Compound & Symmetry & Case & Method & Average DOS within approximately ±0.2 eV of the Fermi level [states/eV per atom] \\
\hline
Ca$_{4}$Ga$_{3}$Ge & Pmm2 & on the lattice of Sr4Ga3Ge & DFT (PBEsol) & 0.633 \\